We ran r2SCAN with half a core hole on an O atom (neighbours Ga at 1.83 Å (which has 4 O), Zn at 1.89 Å (4 O), Ga at 2.00 Å (4 O), In at 2.65 Å (6 O); 2.06 Å from the defect) at an O vacancy (charge +2; the missing O was bonded to 2 Ga and 1 Zn; nearest metals Ga at 1.9 Å, Zn at 1.9 Å, Ga at 2.0 Å, Zn at 3.2 Å and Zn at 3.3 Å) in non-crystalline InGaZnO4 formed by cooling at 3 kelvin per picosecond (remark: such values missed their lab check; a learned potential made the glass) and found that its chemical shift of the O K absorption edge onset vs. the same atom with the defect absent is 0.69 eV and its shift in the center of gravity of the O K-edge absorption relative to the same atom without the defect is 0.15 eV. When an N atom (bonded to 2 C and Hf; accepting an H bond from O) of intact adsorbed Hf(NEtMe)4 on dehydrated a-SiO2 surface carrying free OH groups (1.4 per nm²) alongside strained, exposed Si atoms (coverage 0.69 per nm²) is calculated with HSE06 ΔSCF on r2SCAN+rVV10 geometries (remark: not checked against measurements; one small patch, and a learned potential made the glass; the surface is metastable, as it has a lower form; at best metastable, as a reacted form is lower), the N 1s core-level shift relative to N bonded to 2 C and one Hf in gas-phase Hf(NEtMe)4 is 0.73 eV. We ran r2SCAN+rVV10 on hydroxylated monoclinic HfO2(001), with 7.6 bridging OH per nm², after adsorbing 7.6 HF per nm² (1.05 nm² cell) (remark: a rebuilt layer, which a real surface needn't reach; from a provisional projection) and found that its ICOHP_avg,before of retained O–Hf back bonds for surface O that ends up bonded to 1 added H is -5.84 eV and its final-state average ICOHP of the unbroken back bonds to Hf of surface O atoms having 1 added H neighbors is -3.68 eV. When H adatom on Ru(0001) precovered with 5.9 Cl atoms per nm² (1.02 nm² cell) is calculated with r2SCAN+rVV10//rev-vdW-DF2 (remark: the same calculation in rev-vdW-DF2 missed its lab check on clean surfaces), the H2(g)-referenced formation energy is -0.54 eV and the shift in adsorption energy vs. the clean surface (positive if weaker) is 0.19 eV.